DFT results

crystal & space group & functional & result \\
\hline
CaZr(PO4)2 & C2/m & r2SCAN & calculated minimum direct band gap 4.33 eV \\
RhP$_3$O$_9$ & P-1, #2 & HSE06 & calculated minimum direct band gap 4.16 eV; calculated SOC-corrected band gap 4.10 eV \\
K$_2$NbI$_4$Br$_2$ & C2/m, #12 & HSE06 & calculated minimum direct band gap 1.49 eV \\
BaMgGe & P2$_1$3, #198 & HSE06 & calculated minimum direct band gap 1.35 eV; calculated SOC-corrected band gap 0.82 eV \\
LiGd$_2$AsS$_2$ & Immm, #71 & HSE06 & calculated minimum direct band gap 1.70 eV \\
Pa$_3$PuO$_8$ & Pm-3m, #221 & HSE06 & calculated minimum direct band gap 0.27 eV \\
RbIn2Sn2Br7 & Imm2 & HSE06 & calculated minimum direct band gap 1.93 eV; calculated SOC-corrected band gap 1.75 eV; calculated minimum direct band gap with spin-orbit coupling 1.75 eV \\
calcium scandium oxide & Pnma, #62 & HSE06 & calculated minimum direct band gap 5.22 eV; calculated SOC-corrected band gap 5.22 eV \\